Simulation summary

1. Sn3Ge2Si7 (space group P3m1), Pb substituting for Sn (site 3 of 3), 1 in 9: PBEsol substitution energy E_sub 0.77 eV
2. Sn2Mg (space group R32, no. 155), point defect In_Mg, 1 in 8: BEEF-vdW (remark: doubtful: it includes the strain energy of another functional's geometry) substitution energy E_sub 0.13 eV